DFT results

formula & space group & system & functional & substitution energy E_sub [eV] \\
\hline
MoN6Ta5 & P31m & C_N (next to 5 Ta), 1 in 18 & DFT (PBEsol) & 1.2 \\